Computed values

According to r2SCAN+rVV10, the reaction La-O + NH3 → La-NH2 + H-O of one molecule with one La-O bond in amorphous La2Hf2O7 network (reaction product at a typical 2.57 Å bond, attacked La 6-fold coordinated by O, leaving O bound to 4 La at 97°, 98° and 146° to the bond) (remark: a learned potential made the glass; other bonds change too; the attacked bond doesn't fully break) has a net charge on the attacked La by Bader partitioning of 2.15 e, a q_Bader(leaving O) of -1.38 e, a Bader effective charge of the N atom originating from the molecule of -1.42 e and a Bader charge q(H) of the transferred atom of 0.61 e.